Calculated properties

When the (11-20) face of ordered PbS0.5Se0.5 (No. 166) (6.4-Å-thick slab) is calculated with PBE, the work function φ is 4.14 eV. We ran PBE on a copper-for-iridium substitution in C15 YIr2 (No. 227) (1 out of 16) (remark: doubtful: it includes the strain energy of another functional's geometry) and found that its substitutional energy is 0.52 eV. When the (001) surface of rock-salt ScN (Fm-3m) (20.1 Å film) is calculated with PBEsol, the N(E) within ~0.2 eV of EF is 0.020 states/eV per atom. We ran r2SCAN on a neutral Ge vacancy (next to 2 Ge and 2 Sn) in SnSi2Ge3 (Imm2) (30-atom cell) and found that its theoretical HOMO-LUMO energy gap ΔEHL is 0.000 eV.